Calculated properties

formula; symmetry; theory; result
Ag2MnGaS4; I-4; hybrid DFT (HSE06); calculated bandgap 0.0 eV
La2 Ni2 O5; C2/c, no. 15; r²SCAN+U; "slope of Eg versus pressure -19.8 meV/GPa; calculated derivative of the band gap with respect to ln V 2.59 eV; calculated V(∂Eg^dir/∂V) 1.74 eV; d ln μ/d ln V of the magnetic moment μ 0.85; K 131 GPa"